Crystal & Symmetry & Case & Method & Remark & Result \\
\hline
Pd-Al compound Pd$_2$Al$_3$ & P-3m1 & suspended 0.49 nm diameter [2-1-10]-oriented nanowire, 5 atoms per repeat, as Al3Pd2 & PBEsol on rescaled r2SCAN geometries & not checked against measurements; partly reconstructed from the ideal cut & energy per atom relative to the bulk crystal at 0 K 1.434 eV per atom; energy relative to bulk, normalised to the nominal surface area (T = 0 K) 1.78 J/m^2 \\
triniobium aluminide & Pm-3n & substrate-free layer, 1.01 nm thick, parallel to the (110) plane, 11 atomic layers, both faces Nb-terminated and cut 0.92 Å above the next Al layer & r²SCAN & not checked against measurements; magnetic here, unlike the bulk, perhaps spuriously & per-atom excess energy E$_{exc}$ vs. bulk (0 K, extra atoms vs. Al metal) 0.436 eV per atom; excess energy per unit nominal surface area at 0 K with metallic aluminum as the reference for surplus atoms 2.00 J/m^2 \\
Ni-Al compound Ni$_2$Al$_3$ & P-3m1 & suspended 0.46 nm diameter [2-1-10]-oriented nanowire, 5 atoms per repeat, as Al3Ni2 & RPBE on rescaled r2SCAN geometries & not checked against measurements & energy per atom relative to the bulk crystal at 0 K 1.313 eV per atom; energy relative to bulk, normalised to the nominal surface area (T = 0 K) 1.75 J/m^2 \\
Os-Al compound Os$_2$Al$_3$ & I4/mmm & substrate-free layer, 0.66 nm thick, parallel to the (110) plane, 3 atomic layers & RPBE on rescaled r2SCAN geometries & not checked against measurements & energy per atom relative to the bulk crystal at 0 K 0.521 eV per atom; energy relative to bulk, normalised to the nominal surface area (T = 0 K) 1.97 J/m^2 \\
TaC & Fm-3m & free-standing 0.22 nm thick (100) film, 1 atomic layer & RPBE on rescaled r2SCAN geometries & not checked against measurements & energy per atom relative to the bulk crystal at 0 K 1.385 eV per atom; energy relative to bulk, normalised to the nominal surface area (T = 0 K) 2.19 J/m^2 \\
Mo3Si & Pm-3n & free-standing 1.41 nm thick (100) film, 11 atomic layers, both faces Mo/Si-terminated & PBEsol on rescaled r2SCAN geometries & not checked against measurements & E − E$_{bulk}$ per atom (0 K, μ of excess atoms set to that of diamond-cubic Si) 0.324 eV per atom; nominal-area surface energy γ (0 K, excess atoms at the chemical potential of bulk Si in the diamond structure) 2.53 J/m^2 \\
Mo2N & I41/amd & free-standing 0.85 nm thick (100) film, 4 atomic layers & RPBE on rescaled r2SCAN geometries & not checked against measurements & energy per atom relative to the bulk crystal at 0 K 0.292 eV per atom; energy relative to bulk, normalised to the nominal surface area (T = 0 K) 1.64 J/m^2 \\
osmium monosilicide & Pm-3m & substrate-free layer, 0.62 nm thick, parallel to the (110) plane, 3 atomic layers & RPBE on rescaled r2SCAN geometries & not checked against measurements & energy per atom relative to the bulk crystal at 0 K 0.430 eV per atom; energy relative to bulk, normalised to the nominal surface area (T = 0 K) 1.66 J/m^2 \\
hafnium disilicide & Cmcm & substrate-free layer, 1.89 nm thick, parallel to the (110) plane, 32 atomic layers, both faces Si-terminated and cut 0.38 Å above the next Si layer & r²SCAN & not checked against measurements & E − E$_{bulk}$ per atom (0 K, μ of excess atoms set to that of diamond-cubic Si) 0.179 eV per atom; nominal-area surface energy γ (0 K, excess atoms at the chemical potential of bulk Si in the diamond structure) 1.67 J/m^2 \\
tantalum metal & Im-3m & suspended 1.97 nm diameter [111]-oriented nanowire, 48 atoms per repeat & RPBE on rescaled r2SCAN geometries & not checked against measurements & energy per atom relative to the bulk crystal at 0 K 0.546 eV per atom; energy relative to bulk, normalised to the nominal surface area (T = 0 K) 2.33 J/m^2 \\